Calculated properties

| Compound | Case | Functional | Remark | Result |
|---|---|---|---|---|
| clean copper (111) surface | ordered monolayer of the thiol C6HF5S (R-SH → RS* + ½ H2, R = pentafluorophenyl) | BEEF-vdW on rev-vdW-DF2 geometries | not checked against measurements; without the metal adatoms that real thiolates bind; a small difference, which magnifies errors | reaction energy per added molecule (on going from 2.60 to 3.04 per nm², negative if favourable) -1.5 eV; reaction energy per added molecule (on going from 3.04 to 3.64 per nm², negative if favourable) 0.1 eV |
| non-crystalline Al2O3 with 7.2 surface OH groups per square nanometer | inhibitor layer of butylsilane (bound by SiH3(nBu) + H* → SiC4H11* + H2), in-plane cell area 1.11 nm² | r2SCAN+rVV10 | this method missed its lab check on layers' densities and losses; one patch of a glass that a learned potential made; sensitive to the site; the slab has a lower form | reaction energy per added molecule (from 0 to 0.9 per nm²) -1.57 eV; reaction energy per added molecule (from 0.9 to 1.8 per nm²) -1.58 eV; reaction energy per added molecule (from 1.8 to 2.7 per nm²) -1.17 eV; reaction energy per added molecule (from 2.7 to 3.6 per nm²) -1.07 eV |
| non-crystalline HfO2 with 6.7 surface OH groups per square nanometer | inhibitor layer of aniline (bound by aniline + OH* → C6H6N* + H2O), in-plane cell area 1.19 nm² | r2SCAN+rVV10 | this method missed its lab check on layers' densities and losses; one patch of a glass that a learned potential made | reaction energy per added molecule (from 0 to 0.8 per nm²) 0.23 eV; reaction energy per added molecule (from 0.8 to 1.7 per nm²) 0.29 eV; reaction energy per added molecule (from 1.7 to 2.5 per nm²) 0.33 eV; reaction energy per added molecule (from 2.5 to 3.3 per nm²) 0.33 eV |